At the LAK on r2SCAN geometries level, an O atom (bonded to 2 In and 1 Zn; 3.48 Å from the defect) at interstitial H (charge +1; as a hydroxyl; nearest metals Zn at 2.4 Å, In at 2.6 Å, In at 2.7 Å, Ga at 2.9 Å and In at 3.4 Å) in amorphous InGaZnO4 of low density (5.53 g/cm³) (remark: such values missed their lab check; a learned potential made the glass; includes a lasting rearrangement of the glass) shows a quadrupole coupling C_Q of ¹⁷O of 4.81 MHz.